Computed values

r2SCAN meta-GGA run on Y₂Mn₂FeCoGe₄ [C222] finished: mean distance from Co to its 4 nearest neighbours = 2.459 Å